With ωB97M-V/C-PCM//B3LYP-D4, we obtain for the hydrolysis of the Si–C bond of Si(OH)3-CH3 (a low-k organosilicate cluster model) in aqueous solution (3 further explicit waters, in pure water, an alternative to the lowest path found, direct path with no adduct) (remark: this method missed its lab check) a Gibbs energy barrier at 25 °C (largest rise from the reactants or any minimum reached first) of 213.5 kJ/mol.
Calculations on CH3C(CH)CH2_ads on tungsten (110) with r2SCAN+rVV10//rev-vdW-DF2 (remark: the same calculation in rev-vdW-DF2 missed its lab check) yield a formation energy (against CH4(g) and H2(g)) of 1.78 eV.
With HSE06-D3//r2SCAN+rVV10, we obtain for atomic H adsorbed on GaAs(100)-(2×2), ending in As-S pairs (coverage 0.78 per nm²) (remark: not checked against measurements; a bond of the surface opens) an adsorption energy (negative if bound) of -1.91 eV and an adsorption energy (against half a free H2 molecule) of 0.36 eV.
Calculations on wurtzite-type GaN with scandium on 50% of the cation sites, filling adjoining basal planes sequentially (stress-free, Ga24Sc24N48 cell, single domain) with r2SCAN+rVV10 (remark: not checked against measurements) yield an elastic constant C11 of 271 GPa, an elastic constant C12 of 119 GPa, an elastic constant C13 of 120 GPa, an elastic constant C33 of 244 GPa and an elastic constant C44 of 58 GPa.
Calculations on germanium-site hydrogen in zinc-blende Ge0.5Si0.5 with r2SCAN with HSE06 band edges yield a transition level above valence band (0/-1) of 0.46 eV and a transition level below conduction band (0/-1) of 0.63 eV.
Calculations on gaseous MoCp2(OH)2 (name: bis(cyclopentadienyl)dihydroxomolybdenum) with ωB97M-V//ωB97X-D3(BJ) yield a ground-state spin multiplicity of 1.
Calculations on MoCp adsorbed on Mo(111) with rev-vdW-DF2 yield a net Bader charge on the adsorbate of -0.09 e, a work function change on adsorption (one adsorbate per 1.2 nm²) of -0.31 eV and a highest harmonic wavenumber of the adsorbate of 3150 cm-1.
Calculations on the gas-phase reaction Hf(OMe)4(PMe3) → Hf(OMe)4 + PMe3 with a collision-limit estimate on CCSD(T)//PBE0-D3(BJ) (remark: not checked against measurements; at the collision or kT/h limit) yield a log10 of an upper bound on the high-pressure rate constant in s⁻¹ (300 °C) of 13.1.
Calculations on the added Ru atom (originally bonded to 3 Ru) carrying 2 Cl and 3 CO on Ru(0001) with an adatom (1.57 nm² cell) with r2SCAN+rVV10 (remark: a ligand lies nearer to the terrace than to the adatom; a state may be metastable; its electronic state is in doubt) yield a Bader charge of the Ru atom of 0.66 e, a total Bader charge of the ligands of -1.91 e, an outward displacement of the Ru atom of 0.46 Å, a length of the Ru atom's shortest bond to the surface of 2.63 Å and a number of the Ru atom's remaining bonds to the surface of 3.
With r2SCAN+rVV10, we obtain for the band of the O-H stretch of hydrogen-bonded OH bonded to two Hf (the 2nd highest in wavenumber of 3 such; one mode per cell) at the reacting site after the step (O)2HfCl2* + H2O → (O)2HfCl(OH)* + HCl (earlier: HfCl4 binds at O-H and loses Cl as HCl, then the grafted group loses Cl as HCl to another O-H) on hydroxylated monoclinic HfO2(-111) with terminal and bridging OH densities of 2.3 and 2.3 nm⁻² respectively (1.3 nm² cell) (remark: such values missed their lab check in r2SCAN+rVV10; the product may have lower forms) a harmonic wavenumber of 3152 cm-1 and a harmonic wavenumber with D in place of H of 2299 cm-1.
Calculations on SiClF2(ads) → SiF2(ads) + Cl(ads) on NiSi(010) (Ni/Si termination, b < a < c) with harmonic transition-state theory on optB88-vdW//rev-vdW-DF2 (remark: the same calculation in rev-vdW-DF2 missed its lab check on barriers) yield a log10 of the forward rate constant in s⁻¹ (200 °C) of 11.2, a log10 of the forward rate constant in s⁻¹ (300 °C) of 11.5, a log10 of the forward rate constant in s⁻¹ (400 °C) of 11.7 and a log10 of the backward rate constant in s⁻¹ (300 °C, per site at unit coverages) of 7.9.
With r2SCAN-D4//ωB97X-D3(BJ), we obtain for the gas-phase dissociative electron attachment e⁻ + GeCl(OMe) → Ge(OMe)⁻ + Cl (remark: not checked against measurements) a thermochemical threshold energy at 0 K of 3.51 eV.